The band of the bend of OH bonded to two Hf (the 2nd highest in wavenumber of 4 such; one mode per cell) at the reacting site after the step O-H* + WF6 → O-WF5* + HF on hydroxylated monoclinic HfO2(-111) with terminal and bridging OH densities of 2.3 and 2.3 nm⁻² respectively (A_cell = 1.3 nm²) was studied in rev-vdW-DF2 (remark: such values missed their lab check in r2SCAN+rVV10; the product may have lower forms), where its harmonic wavenumber equals 889 cm-1.
An O atom (bonded to 2 In and 1 Ga; 2.77 Å from the defect) at an O vacancy (charge +2; the missing O was bonded to 2 In and 1 Ga; nearest metals In at 2.3 Å, In at 2.5 Å, Ga at 3.0 Å, In at 3.2 Å and Ga at 3.4 Å) in amorphous InGaZnO4 was studied in r2SCAN meta-GGA (remark: not checked against measurements; a learned potential made the glass; without the cell's charged background, about 0.2 eV higher per unit of positive charge; with the core hole its sign may differ), where its initial-state O 1s binding-energy shift (relative to its element's mean in the defect-free film) equals -0.34 eV and its initial-state O 1s binding-energy shift (relative to the same atom without the defect) equals 0.05 eV.
Within r2SCAN on r2SCAN+rVV10 geometries, a C atom (in C3H9Si; bonded to 3 H and Si; one of 3 alike) of reacted SiHMe3 (split into C3H9FSi (with F from the slab, with no bond to the surface) and H (on Si)) on Si(100)-(2×1):F with F–Si–Si–F dimers (coverage 0.85 × 10¹⁴ cm⁻²) (remark: other products may be lower) is found to have a Bader charge of C (ground state) of -0.73 e, a Bader charge of C (with the core hole, counting its charge) of -1.40 e, an adsorbate's gain of Bader electrons with the core hole (which overstates the charge transfer) of 0.06 and a range of the initial-state C 1s shifts over the like atoms (highest less lowest) of 0.17 eV.
Within RPBE on rescaled rev-vdW-DF2 geometries, Si in place of one Ti atom 4.2 Å below the Si-terminated C49-TiSi2(021) surface (axes a < c < b) (remark: the same calculation in rev-vdW-DF2 missed its lab check on pure metals; the real surface would probably be partly covered by its own adatoms) is found to have a substitution energy (Si taken from solid Si, Ti returned to solid Ti) of 4.29 eV.
the gas-phase reaction Cu(hfac)(PH3) → Cu(hfac) + PH3 (hfac: hexafluoroacetylacetonato) was studied in PBE0-D3(BJ) (remark: this method missed its lab check), where its bond dissociation enthalpy at 298 K equals 151.6 kJ/mol and its reaction entropy at 298 K and 1 bar equals 122 J/(mol K).
[Fe(C2H3N3)(H2O)5]³⁺(aq) (octahedral, sextet, ligand bound by 1 ring N, protonated at ring N; ligand, in any protonation state: 1,2,4-triazole) was studied in ωB97M-V/SMD//B3LYP-D4 with no outer waters, where its HOMO energy equals -11.112 eV, its LUMO energy (may be a diffuse state) equals -2.651 eV, its continuum solvation energy equals -1774.4 kJ/mol and its dipole moment (about the center of mass) equals 8.41 D.
The initial uptake of bis(ethylbenzene)molybdenum after the inhibitor acetic acid (100 Pa; a layer with a one-molecule gap in each cell wherever it stays) on clean TiN(100) vs. a-SiO2 with 4.1 OH/nm² (at 10 Pa precursor) was studied in transition-state theory on rev-vdW-DF2//r2SCAN+rVV10 (no better than guessing on published processes) (remark: this method missed its lab check on sticking probabilities; first steps on ideal surfaces, not a film's selectivity; one patch of a glass that a learned potential made; the slab has a lower form; this approach missed its lab check on selectivity; uptake on SiO2 is rough; uptake on TiN(100) is rough), where its log10 of the uptake rate on TiN(100) over that on SiO2 (150 °C) equals -9.1.
Within HSE06 hybrid DFT, a Ta interstitial defect in 4H-SiC (P63mc) (spin state with total moment 1 μB for defect charge +2 and 0 μB for defect charge +1) (remark: such energies were too low in their lab check) is found to have a vertical emission energy if radiative (electron capture at charge +2) of 1.14 eV, a vertical photoionization energy (electron release from charge +1) of 1.78 eV, a vertical emission energy if radiative (hole capture at charge +1) of 1.36 eV and a vertical photoionization energy (hole release from charge +2) of 2.01 eV.
Within ωB97X-D3(BJ), gaseous SiCl(SH) (name: chloro(sulfanyl)silicon) is found to have a Si-Cl distance of 2.080 Å, a Si-S distance of 2.121 Å and a Cl-Si-S angle of 97 degrees.
Within rev-vdW-DF2//r2SCAN+rVV10, the etch step *IrBr + *Br → IrBr2(g) (the Ir is an adatom, and takes Br from the terrace) on Ir(111) with 1.0 Br/nm² on the terrace (A = 1.02 nm² per surface cell) (remark: not checked against measurements; the open-shell product is less sure; the saddle may be that of another motion) is found to have an overall barrier (largest rise from any state to a later one, desorption included) of 4.91 eV.
cyclo[C(CH2CH3)(SiI3)CHCHCHCH]* → cyclo[C(CH2CH3)(SiI2)CHCHCHCH]* + I* on CsCl-type RuSi(110) with mixed Ru/Si termination was studied in rev-vdW-DF2, where its Si-I distance in the transition state (breaking bond) equals 2.75 Å, its magnitude of the transition state's imaginary frequency (rigid slab) equals 13 cm-1, its net Bader charge on the adsorbate in the transition state equals -0.08 e and its zero-point correction to the forward barrier equals -0.03 eV.
An O atom (bonded to 4 In at 2.10 to 2.32 Å) in amorphous In-Ga-Zn oxide (In:Ga:Zn = 4:2:3) (defect-free, quenched sample 1) was studied in LAK on r2SCAN geometries (remark: such values missed their lab check; a learned potential made the glass; the sign means little, as η is near 1), where its quadrupole coupling C_Q of ¹⁷O equals -1.89 MHz.
An In atom (bonded to 6 O; 3.66 Å from the defect) at an O vacancy holding one H (charge +1; as H on metal; the missing O was bonded to 2 In and 1 Ga; nearest metals Ga at 1.9 Å, In at 2.2 Å, In at 2.4 Å, Ga at 3.0 Å and Ga at 3.4 Å) in a-InGaO (In:Ga = 1:2) was studied in HSE06 on r2SCAN geometries (remark: such values missed their lab check, which had only other elements; a learned potential made the glass; the sign means little, as η is near 1), where its quadrupole coupling C_Q of ¹¹⁵In equals 142 MHz.
Within r2SCAN-D4//ωB97X-D3(BJ), the gas-phase dissociative ionization e⁻ + Hf(NH2)(NMe2)2 → Hf(NH2)(NMe2)⁺ + NMe2 + 2 e⁻ (remark: not checked against measurements) is found to have a thermochemical threshold energy at 0 K of 9.69 eV.
Within r2SCAN+rVV10, the non-polar Pbcn phase of HfO2 with 6.25% of the cations replaced by Ti (in-plane cell vectors of the polar phase's (111) plane scaled by +2% biaxial strain, own orientation of lowest energy, one special quasi-random Hf30Ti2O64 cell) (remark: not checked against measurements) is found to have an energy relative to the polar Pca21 film of 34.9 meV per formula unit.
O interstitial in amorphous In-Ga-Zn-O (In:Ga:Zn = 1:1:2) (site forming a peroxide in charge state 0, one O bonded to Ga (1.96 Å) and Zn (2.06 Å), the other to Ga (1.88 Å) and Zn (1.93 Å)) was studied in r2SCAN meta-GGA (remark: a learned potential made the glass; not checked against measurements, and a related check on crystals missed; a single hole may be bound too weakly; one site in one model), where its transition level below conduction band (-1/-2) equals 0.84 eV and its transition level above valence band (-1/-2) equals 0.48 eV.